Computed values

Within PBEsol on r2SCAN+rVV10 geometries, the 8-formula-unit perovskite BaZrO3 cell containing 1 Mg and 2 Ta in place of Zr atoms (lowest arrangement found, stress-free, space group P4/mmm, pseudocubic axes a ≤ b ≤ c) (remark: not checked against measurements; its symmetry isn't settled) is found to have a mean Born effective charge of Ba along a of 2.76 e, a mean Born effective charge of Ba along b of 2.78 e, a mean Born effective charge of Ba along c of 2.78 e, a mean Born effective charge of Mg along a of 2.50 e, a mean Born effective charge of Mg along b of 2.64 e and a mean Born effective charge of Mg along c of 2.64 e.
perovskite BaTiO3 with 1 Sc for Ti and 1 interstitial H in 8 formula units (lowest arrangement found, stress-free, space group P1, pseudocubic axes a ≤ b ≤ c) was studied in PBEsol on r2SCAN+rVV10 geometries (remark: not checked against measurements), where its mean Born effective charge of Ba along a equals 2.78 e, its mean Born effective charge of Ba along b equals 2.81 e, its mean Born effective charge of Ba along c equals 2.78 e, its mean Born effective charge of Ti along a equals 6.23 e, its mean Born effective charge of Ti along b equals 5.81 e and its mean Born effective charge of Ti along c equals 5.57 e.
a (001) superlattice of perovskite BaTiO3 and CaTiO3 (1 and 1 cation planes in turn, stress-free, space group Pmm2, pseudocubic axes a ≤ b) was studied in PBEsol on r2SCAN+rVV10 geometries (remark: not checked against measurements), where its mean Born effective charge of Ba along a equals 2.75 e, its mean Born effective charge of Ba along b equals 2.89 e, its mean Born effective charge of Ba along c equals 2.68 e, its mean Born effective charge of Ca along a equals 2.53 e, its mean Born effective charge of Ca along b equals 2.58 e and its mean Born effective charge of Ca along c equals 2.56 e.